Calculated properties

Task: estimate the HSE06@PBE result for a 2D sheet of trigonal ordered Hf₀.₂₅Zr₀.₇₅Se₂ in P-3m1, no. 164 (1-layer-thick film).
Answer: calculated smallest direct gap 1.216 eV

Q: What does AM05 give for MnP-type PdSi in Pnma?
A: The density of states within about 0.4 eV of the Fermi level is 0.259 states/eV per atom.

Q: What does PBEsol+D3(BJ) give for the (10-10) surface of AlIn2Ga3As6 in P31m (12.3 Å film) (remark: doubtful: it includes the strain energy of another functional's geometry)?
A: The surface energy is 0.79 J/m².

Task: estimate the DFT (r2SCAN) result for the (001) surface of monoclinic InTaS₂Se₂ in P2₁/c, no. 14 (film 9.5 angstroms in thickness) (remark: doubtful: it includes the strain energy of another functional's geometry).
Answer: surface energy 0.11 J/m²